Calculated properties

Al₂AsInP₂, film with its surfaces parallel to the (100) planes, thickness ≈ 8 Å, indices referred to the ordered cell | HSE06 | theoretical smallest direct gap: 2.423 eV
ordered Sn₀.₂₅Ge₀.₇₅Te [Pm, #6], neutral H interstitial defect, 32-atom supercell, referenced to the pure elements | rVV10 | formation energy: 1.01 eV
GeOs [P2₁3, #198] | GW (G₀W₀@PBEsol) | theoretical band gap: 0.64 eV
K2NiF4-type K2CoF4 [I4/mmm], (001) surface, 19.6 Å film | PBEsol | work function: 2.67 eV
Fe3As [Pm-3m], (111) surface, 4.1 Å film | PBEsol | work function: 4.58 eV
(10-10)-oriented AcSe₂Tl surface [R-3m, #166], 13.0 Å thin film | PBEsol | surface energy: 0.58 J/m2
Pt₂Rh₃Ru₅ [P3m1, #156] | PBEsol | elastic constant C33: 539.2 GPa | elastic constant C44: 88.67 GPa | Poisson's ratio (Hill average): 0.318
In₉Ir₂Sr [P6/mmm, #191], neutral Ir vacancy, 36-atom supercell, referenced to the pure elements | PBEsol | formation energy: 0.88 eV
(110)-oriented Mo₃Nb₅ surface [P4/mmm, #123], 9.1 Å thin film | HSE06 | theoretical band gap: 0.00 eV
F₆NiZr [R-3, #148] | MN15 | theoretical widest gap near the Fermi level: 7.681 eV | theoretical gap between filled and empty levels: 7.681 eV | largest spin moment on one atom: 1.792 μB
Ge₂PdPt₇Si₆ [Pm, #6], neutral Pt interstitial, 32-atom supercell, referenced to the pure elements | r2SCAN | formation energy: 1.25 eV
Ba3SnS4 [Pmm2], neutral S vacancy (next to 6 Ba), 32-atom cell | PBEsol (remark: doubtful: the moment doesn't fit the electron count, so bands are partly filled on this k-mesh) | net spin moment of the cell: 0.892 μB | largest spin moment on one atom: 0.028 μB
MgCd2Te3 [P3m1], P substituting for Te (site 5 of 6), 1 in 18 | PBEsol | substitution energy: 1.73 eV
Se₁₀Sn₂TiZr₂ [P3m1, #156], Sb dopant on a Sn site (site 1 of 2), sublattice concentration 1/6 | rVV10 | substitution energy: 0.62 eV
BPt₂Rh₄Sc₂ [I4/mmm, #139] | PBEsol | density of states within about 0.2 eV of the Fermi level: 0.705 states/eV per atom | shear modulus (Hill average): 99.93 GPa | Young's modulus (Hill average): 260.9 GPa | elastic constant C11: 370.9 GPa | elastic constant C12: 132.3 GPa | elastic constant C13: 164.7 GPa
Pd2Te3 [R-3c], I substituting for Te, 1 in 18 | PBEsol | substitution energy: 0.15 eV